{"compound": "CaPbSn2Te4", "space_group": "P2/m", "method": "HSE", "average volume per atom [Å^3/atom]": 33.1}
{"compound": "Ti2InN", "space_group": "R-3m, rhombohedral", "method": "GGA-PBEsol", "average volume per atom [Å^3/atom]": 14.1}